asymmetric 22.6° grain boundary (13 -11 3)/(7 13 -9) (Σ13) in fcc Cu; LAK + Landauer transport (remark: the same calculation in r2SCAN missed its lab check; a form of nearly equal energy has another resistance); RA product: 0.187 fΩ m²; mean reflection coefficient for electrons arriving from the (13 -11 3) grain: 19.2 %; mean reflection coefficient for electrons arriving from the (7 13 -9) grain: 15.9 %; area-normalised Landauer conductance, G/A: 0.9403 ×10¹⁵ S/m²
dissociation of CH2NH2* into CH2NH* and H* on the Si-terminated HfSi(210) surface (lattice parameters b < c < a); rev-vdW-DF2 (remark: not checked against measurements); energy change of the surface reaction, each species adsorbed on its own: -0.19 eV